compound, symmetry, method, result
HfCu4Sn, F-43m, r2SCAN meta-GGA, Vzz(Hf) 0.00 ×10²¹ V/m²; Vzz(Cu) -5.01 ×10²¹ V/m²; ηQ(Cu) 0.00; absolute value of the nuclear quadrupole coupling constant of copper 26.7 MHz; highest NQR transition frequency for Cu 13.3 MHz; Vzz(Sn) 0.00 ×10²¹ V/m²
LaTaO4 (lanthanum tantalate), P21/c, r2SCAN meta-GGA, mean Bader basin volume V_Bader of La 18.8 Å³; mean Bader basin volume V_Bader of Ta 9.2 Å³; mean Bader basin volume V_Bader of O 14.2 Å³
Ca2Pd4SnSb3, P-4m2, r2SCAN meta-GGA, interband ε2 at 3 eV 7.5; interband ε2 at 5 eV 6.8
NbMnGa2, P4/mmm, r2SCAN meta-GGA, G 72.7 GPa; Young modulus 184 GPa; transverse contraction ratio 0.27; density 7.76 g/cm3; K 132 GPa; Ranganathan–Ostoja-Starzewski anisotropy index 0.53